DFT results

wurtzite GaN, Cd_Ga-Cd_Ga associate, charge +1, spin 3/2, about C1 symmetry, nucleus: Cd with 4 N at 2.11 to 2.19 Å, part of the defect, 2.14 Å from the atom with the most spin
functional: HSE06
remark: the isotropic part lacks core polarization
isotropic part of the hyperfine interaction with cadmium-111: 278 MHz
b(¹¹¹Cd) [A∥ = a + 2b]: 10.5 MHz